With r2SCAN+D4, we obtain for lanthanum oxysulphate (La2O2(SO4)) (space group I-42m, #121) a ρ_calc of 5.08 g/cc and a decomposition energy (negative if stable) of 87 meV/atom. When La2O2(SO4) (C2/c) is measured, the density is 5.56 g/cm³ (directly measured, not X-ray density).
With r2SCAN, we obtain for Th2N2ClF (space group R3m) a ρ_calc of 7.98 g/cc and a cohesive energy Ec of 6.69 eV per atom.